DFT-r2SCAN run on Ta2O5 [Cmcm], at 300 K finished: cubic forces at classical thermal displacements percent of harmonic = 14, four phonon percent of heat carrying phonons scattering = 15, tunnelling percent of conductivity = 4
r2SCAN+U run on In7IrVO8 [F-43m] (remark: without LO-TO splitting) finished: highest zone-center phonon frequency = 708 cm⁻¹
r2SCAN + spin-orbit coupling run on nitratine (NaNO₃), holes (remark: The holes are so heavy that they may hop rather than move in bands, which the calculation assumes) finished: Seebeck coefficient at 900 K (doping 1e+18 per cm³) = 918 μV/K, Seebeck coefficient at 900 K (doping 1e+19 per cm³) = 720 μV/K, Seebeck coefficient at 900 K (doping 1e+20 per cm³) = 521 μV/K, Seebeck coefficient at 900 K (doping 1e+21 per cm³) = 321 μV/K
HSE06 + spin-orbit coupling run on As2Se2S [R-3m], electrons finished: Seebeck coefficient at 300 K (doping 1e+18 per cm³) = -292 μV/K, Seebeck coefficient at 300 K (doping 1e+19 per cm³) = -134 μV/K, Seebeck coefficient at 300 K (doping 1e+20 per cm³) = -85 μV/K